Simulation summary

Crystal	Case	Method	Remark	Result
gas-phase reaction Mo(EtCp)2H2 + H2 → Mo(EtCp)H3 + EtCpH	-	ωB97M-V//PBE0-D3(BJ)	not checked against measurements; unsure, as CCSD(T) disagrees; a ground state's spin is unsure	enthalpy of reaction at 298 K 321.0 kJ/mol; Gibbs free energy change of the reaction at 298 K and 1 bar 284 kJ/mol; Gibbs free energy change of the reaction at 500 K and 1 bar 258 kJ/mol; Gibbs free energy change of the reaction at 700 K and 1 bar 234 kJ/mol
bare Ru(0001) surface	reaction [C4H9S]* + HfCl4 → Cl* + [C4H9S]HfCl3 at a full inhibitor layer of butanethiol (bound by BuSH → C4H9S* + ½ H2; 5.7 per nm²), surface cell area 1.57 nm², p = 10 Pa	transition-state theory on r2SCAN+rVV10	not checked against measurements; from a constrained structure, not a true saddle; the top may be a constrained point on the way into the layer; with estimated vibrations	Arrhenius E_a of the reaction from the adsorbed state at 250 °C 2.34 eV; base-10 logarithm of the Arrhenius A factor for reaction from the adsorbed precursor state in s⁻¹ at 250 °C 13.0; log10(k/s⁻¹) from the adsorbed state at 250 °C -9.6; log10 of the probability of reaction per gas-surface collision at 250 °C -23.5
t-Hf0.5Zr0.5O2 (space group P42/nmc) with 6.25% Si on cation sites and 1.56% uncompensated V_O per O site	fully relaxed Hf15Zr15Si2O63 supercell, one special quasi-random structure	r2SCAN+rVV10	the tetragonal cell is distorted, and is tetragonal only on average	V per cation 33.03 Å3
gaseous TiH2	name: titanium dihydride	ωB97M-V//ωB97X-D3(BJ)	the singlet is spin-contaminated, so the true gap is probably about twice this	singlet–triplet electronic energy gap (E_S − E_T) 0.36 eV